We ran HSE06 hybrid DFT on PbSi8C (space group R3m) and found that its computed band gap is 0.00 eV.